Simulation summary

ScAl2F9 [P-3m1] by RPA@r2SCAN => energy of mixing from AlF3 and ScF3 in the Pm-3m structure 7.169 meV/atom